| Formula | Symmetry | Case | Functional | r2SCAN-calculated energy of nondissociative adsorption of CH4 [eV] |
|---|---|---|---|---|
| rhombohedral aluminum rhodium oxide AlRhO3 | R-3 | (0001) slab | r²SCAN | -0.16 |
| ZrRuTe | F-43m | (110) surface | r²SCAN | -0.25 |
| hexagonal Sc-Zr-Bi compound Sc3Zr2Bi3 | P63/mcm | (0001) slab | r²SCAN | -0.21 |
| triclinic Cs8Mo3O12(AsO4) | P-1 | (100) slab | r²SCAN | -0.11 |
| trigonal barium zinc oxide BaZnO2 | P3121 | (01-12) slab | r²SCAN | -0.17 |
| tetragonal Sr3SiO5 | P4/ncc | (101) slab | r²SCAN | -0.25 |
| hexagonal calcium nickel copper arsenide Ca2NiCuAs2 | P-6m2 | (10-12) slab | r²SCAN | -0.18 |
| hexagonal Tb-Pt-Sn compound TbPtSn | P-62m | (11-21) slab | r²SCAN | -0.26 |